formula  space group  case  functional  remark  isotropic ²⁷Al HFCC [MHz]  axial hyperfine coupling constant b of ²⁷Al with A∥ = a + 2b [MHz]
w-aluminium nitride  -  N vacancy next to an Al vacancy, charge +1, spin 1/2, about C1 symmetry, nucleus: Al with 4 N at 1.86 to 1.89 Å, 1.86 Å from the atom with the most spin  DD-PBE0 on HSE06 geometries  the isotropic part lacks core polarization  -28.9  1.44
alpha-Al2O3  R-3c  vacancy of Al, charge 0, spin 3/2, about C3 symmetry, nucleus: Al with 6 O at 1.86 to 1.97 Å, 3.0 Å from the atom with the most spin, mean of 3 alike  HSE06 hybrid DFT  the ground state is unsure; the isotropic part lacks core polarization  -1.06  0.29